Computed values

Calculations on a Nb-for-Al substitution in Al₂Ru (space group I4/mmm) (sublattice concentration 1/18) with r2SCAN yield an a of 3.098 angstrom, a c lattice constant of 8.756 angstrom, a ⟨d⟩ from the doped site to its 14 NNs of 2.841 angstrom and a relative change in mean atomic volume of 2.102 %.

With MACE-MPA-0 (machine-learned potential), we obtain for a neutral Fe-on-Ni antisite in FePt4Ni4 (space group I4/mmm) (27-atom cell, from the pure elements) an energy of formation of -0.20 eV.

With SOGGA, we obtain for Ca substituting for Pt in Ti3Pt (space group Pm-3n) (1 in 8) a DOS near EF (about ±0.4 eV) of 1.192 states/eV per atom.

With HSE06, we obtain for an As-for-Se substitution in Sc₂SSe₂ (space group Immm) (10% As-doped) (remark: doubtful: the cell isn't fully relaxed) a calculated largest spacing between adjacent energy levels near the Fermi level of 0.467 eV, a calculated energy gap between occupied and unoccupied states of 0.467 eV, a net spin magnetic moment per cell of 1 Bohr magnetons and a highest spin magnetic moment among all atomic sites of 0.430 Bohr magnetons.

Calculations on TiNaCs₂Cl₆(110) surface (space group Fm-3m) (thickness t = 7.3 Å) with HSE06 yield a highest spin magnetic moment among all atomic sites of 0.859 Bohr magnetons.

With r2SCAN, we obtain for Nb₂Y₂C₃ (space group C2/m) an E_f of -0.64 eV per atom.

With r²SCAN+SOC, we obtain for RhWNb₆(100) surface (space group I4/mmm) (thickness t = 4.6 Å) (remark: doubtful: it includes the strain energy of another functional's geometry) a surface energy of 2.45 J m⁻².

Calculations on a Ge-for-As substitution in ScBa₂AsO₆ (space group Fm-3m) (sublattice concentration 1/4) with SCAN+rVV10 (remark: doubtful) yield a net spin magnetic moment per cell of 0.330 Bohr magnetons and a highest spin magnetic moment among all atomic sites of 0.028 Bohr magnetons.

Calculations on tetragonal GeP(110) surface (thickness t = 10.0 Å) with PBEsol yield a DOS near EF (about ±0.2 eV) of 0.370 states/eV per atom.

Calculations on a Fe-for-Co substitution in AlCo₂Mn (space group Fm-3m) (sublattice concentration 1/16) with BEEF-vdW (remark: doubtful) yield a DOS near EF (about ±0.4 eV) of 0.713 states/eV per atom, a degree of spin polarisation around EF of 56.68 %, a net spin magnetic moment per cell of 31.2 Bohr magnetons and a highest spin magnetic moment among all atomic sites of 2.747 Bohr magnetons.

Calculations on Ti4C (space group R-3m) with r2SCAN yield an a of 3.004 angstrom, a c lattice constant of 28.86 angstrom, a crystallographic density Dx of 4.495 g/cm3, a mean distance to the closest neighbouring atom of 2.396 angstrom and a minimum distance between any two atoms of 2.101 angstrom.

With AM05, we obtain for a neutral Si vacancy defect (next to 1 C) in ordered Si₃.₅Ge₁.₅C₂ (space group R3) (42-site supercell) a calculated energy gap between occupied and unoccupied states of 0.061 eV.